Simulation summary

InGaZnO₄ quenched into the amorphous state at 270 K ps⁻¹, O atom (bonded to 1 Ga and 3 Zn at 1.82 to 2.35 Å), quenched sample no. 5, free of defects
functional: r2SCAN with semicore states
remark: such values missed their lab check; a learned potential made the glass
¹⁷O quadrupole coupling constant (C_Q): 3.33 MHz